First-principles data

Calculations on WMoO6 (P4mm) with MACE-MPA-0 (machine-learned potential) yield a volume of 15 A^3/atom.
Calculations on AlB7N8 (Cmm2) (under uniaxial strain of -1.5% in the [100] direction) with MACE-MPA-0+D3(BJ) (machine-learned potential) (remark: doubtful: it relaxed to a cell whose proportions differ from the given one's by over 8%) yield a volume of 10 A^3/atom.